DFT results

With rev-vdW-DF2, we obtain for the band of the bend of OH bonded to Si (the lower in wavenumber of 2 such; one mode per cell) at the reacting site after the step O-HfCl3* + tBuOH → O-HfCl2(OtBu)* + HCl (earlier: HfCl4 binds at O-H and loses Cl as HCl) on α-cristobalite SiO$_{2}$(101) surface with 4.9 single silanol groups per nm² (1.6 nm² per periodic cell) (remark: not checked against measurements; the product may have lower forms) an absolute IR intensity A per cell (E-field perpendicular to the surface) of 81 km/mol.